{"formula": "surface-chlorinated monoclinic HfO₂(1̄11) (Cl coverage: 9.2 atoms/nm²)", "case": "top Hf atom (originally bonded to 4 O and 3 Cl) carrying 1 THF, 1.31 nm² cell", "xc": "r2SCAN+rVV10", "remark": "includes the strain of a crowded layer", "Bader charge q of the hafnium atom [e]": 2.52, "total net charge on the ligands (Bader) [e]": 0.10, "displacement of the Hf atom toward the vacuum [angstrom]": 3.65, "shortest bond distance from the Hf atom to the surface [angstrom]": 2.43, "no. of Hf-surface bonds left": 3}